Calculated properties

orthorhombic ZrNiInSe3 (Cmcm, no. 63) was studied in PBEsol, where its N(E) within ~0.4 eV of E_F equals 0.507 states/eV per atom.

Within HSE06, a neutral Al vacancy (5-fold site) in tetragonal Ca2Au4InAl3 (P-4m2, no. 115) (30-atom cell, from the pure elements) (remark: doubtful: it includes the strain energy of another functional's geometry) is found to have a defect formation energy of 1.3 eV.

The (100) surface plane of tetragonal MgAc2O4 (I4/mmm, no. 139) (3.9 Å film) was studied in HSE06, where its ionisation energy equals 4.9 eV.

The (001) surface plane of cubic BaPtGa (P213, no. 198) (6.8 Å film) was studied in TM, where its N(E) within ~0.2 eV of E_F equals 0.419 states/eV per atom.

Neutral antisite Cu on the Ag sublattice (5-fold site) in tetragonal La2Ag3CuSn4 (P-4m2, no. 115) (30-atom cell) was studied in r2SCAN, where its average outward displacement of the defect's nearest neighbors equals -0.111 Å and its greatest distance moved by any host atom equals 0.207 Å.

monoclinic TaNbN (P21/m, no. 11) was studied in HSE12, where its N(E) within ~0.2 eV of E_F equals 0.278 states/eV per atom.

Within r2SCAN, the (101) surface plane of tetragonal InGa2Sn (P4/nmm, no. 129) (8.2 Å film) is found to have a N(E) within ~0.2 eV of E_F of 0.473 states/eV per atom.

monoclinic La2AgF8 (C2/m, no. 12) was studied in SevenNet-l3i5 (machine-learned potential), where its B_0 equals 33 GPa.

Within r2SCAN, a sheet of monoclinic NbFeSe2 (P21/c, no. 14) (1 layer) (remark: doubtful: it includes the strain energy of another functional's geometry) is found to have a ΔE_f of -0.6 eV per atom.

Within r2SCAN, B substituting for Cu in CuCNS (P63mc) (1 in 8) is found to have a substitutional energy of 3.9 eV.

Within r2SCAN, a (001) film of molybdenum (about 8 Å thick, with Nb for the outermost Mo) is found to have a N(E) within ~0.2 eV of E_F of 0.964 states/eV per atom.

Cl substituting for O in rhombohedral La3SnO (R-3m, no. 166) (1 in 7) was studied in r2SCAN (remark: doubtful), where its substitutional energy equals 3.7 eV.

Within HSE06, Al substituting for Zn (site 3 of 3) in HgZn3Te4 (R3m) (16.7% Al) is found to have a calculated E_gap (HOMO-LUMO) of 0.000 eV.

Within MS2, neutral antisite W on the Se sublattice (next to 2 Mo and 1 W) in orthorhombic WMo3Se4Te4 (Pmm2, no. 25) (24-atom cell) is found to have a calculated E_gap (HOMO-LUMO) of 0.000 eV.

Within SOGGA, the (110) surface plane of tetragonal Nb4Mo3Cr (P4/mmm, no. 123) (4.5 Å film) (remark: doubtful: it includes the strain energy of another functional's geometry) is found to have a surface energy per unit area of 2.9 J/m2.

Within HSE06, Ge substituting for Ga in cubic Ti3Ga (Pm-3n, no. 223) (1 in 8) is found to have a N(E) within ~0.4 eV of E_F of 0.936 states/eV per atom.

Ag substituting for In in cubic DyCu4In (F-43m, no. 216) (1 in 4) was studied in PET-OMat-S (machine-learned potential), where its substitutional energy equals 0.1 eV.

Within N12, monoclinic Na2CdSnO4 (P2/m, no. 10) is found to have a calculated width of the largest electronic gap close to E_F of 1.491 eV and a calculated E_gap (HOMO-LUMO) of 1.491 eV.

Al substituting for Sn in SiSn (Pmna) (1 in 16) was studied in HSE06, where its substitutional energy equals -0.2 eV.

The (001) surface of PdAu2Sn2 (C2/c) (6.6 Å film) was studied in HSE06, where its workfunction equals 4.2 eV.

A neutral Ag vacancy in tetragonal Au2Ag (I4/mmm, no. 139) (27-atom cell, Ag-rich) was studied in PBEsol (remark: doubtful), where its defect formation energy equals 0.8 eV.

Within MACE-MPA-0+D3(BJ) (machine-learned potential), Ti substituting for Sb in tetradymite-type Sb2SeTe2 (R-3m) (1 in 14) is found to have a substitutional energy of -1.4 eV.

Within r2SCAN, the (010) surface plane of orthorhombic Ti3Nb (Amm2, no. 38) (7.9 Å film) is found to have a surface energy per unit area of 1.9 J/m2.

monoclinic Bi3Sb2Te2 (C2/m, no. 12) was studied in r2SCAN, where its a-axis length equals 15.77 Å, its lattice parameter b equals 4.478 Å, its lattice constant c equals 7.539 Å, its theoretical density equals 7.485 g/cm^3, its mean nearest-neighbour (NN) spacing equals 3.004 Å and its conventional unit cell angle β equals 110.2 deg.

Ge substituting for Al (site 2 of 2) in rhombohedral Ga2Al2BAs5 (R3m, no. 160) (1 in 8) was studied in r2SCAN+rVV10, where its substitutional energy equals 1.9 eV.

A neutral F vacancy in tetragonal CaRhAsF (P4/nmm, no. 129) (32-atom cell, from the pure elements) was studied in SG4 (remark: doubtful: it includes the strain energy of another functional's geometry), where its defect formation energy equals 5.6 eV.

The (11-20) surface plane of trigonal Ga4NP2Sb (P3m1, no. 156) (9.5 Å film) was studied in r2SCAN+D3(BJ)-ATM, where its calculated direct gap E_g,dir equals 1.005 eV.

Within r2SCAN, a neutral Fe vacancy in tetragonal ZrFeNiSi2 (I-4m2, no. 119) (25-atom cell) is found to have a N(E) within ~0.4 eV of E_F of 0.494 states/eV per atom.

Within HSE06, S substituting for O (site 1 of 2) in Ca3MoO6 (R-3) (1 in 24) is found to have a calculated width of the largest electronic gap close to E_F of 3.238 eV and a calculated E_gap (HOMO-LUMO) of 3.238 eV.

Within PBEsol, the (100) surface plane of tetragonal Ba2InO3Cl (P4/nmm, no. 129) (6.3 Å film) is found to have an electron affinity (EA) of 3.0 eV.

The (110) surface of MnCo4 (I4/m) (3.9 Å film) was studied in r2SCAN+rVV10, where its surface energy per unit area equals 2.7 J/m2.

Within HSE06, CeNi2Si2 (I4/mmm) is found to have a N(E) within ~0.4 eV of E_F of 0.590 states/eV per atom.